## tetragonal In2AlPAs2 [I-4m2, No. 119]
DFT-r2SCAN results
hole mass (harmonic mean over directions): 0.167 m_e

## rocksalt magnesium sulfide [Fm-3m, No. 225]
DFT-PBEsol results
hole mass (harmonic mean over directions): 0.484 m_e

## zincblende Si0.5Ge0.5, -1.5% (001) biaxial strain, out-of-plane dimension fixed
DFT-PBE results
hole mass (harmonic mean over directions): 0.144 m_e
energy relative to the unstrained cell: 5.758 meV/atom
mean in-plane stress, positive in tension: -2.836 GPa

## rock-salt SrO [Fm-3m]
DFT-PBEsol results
hole mass (harmonic mean over directions): 0.819 m_e